{"formula": "Sr2CaAs2", "sg": "Ibam", "xc": "r2SCAN+rVV10", "theoretical lowest direct bandgap [eV]": 1.59}